First-principles data

* (1 1 0) Ag3Cu surface [P4/mmm], 8.0-Å-thick slab: HSE E_vac − EF 4.0 eV
* (1 1 0) V5Cr4 surface [I4/mmm], 18.4-Å-thick slab: mBEEF E_vac − EF 4.8 eV
* (0 0 1) Ti8C2N surface [C2/m], 13.4-Å-thick slab: AM05 E_vac − EF 3.6 eV
* (1 1 0) Sc2PtPd surface [Fm-3m], 13.8-Å-thick slab: HSE E_vac − EF 3.6 eV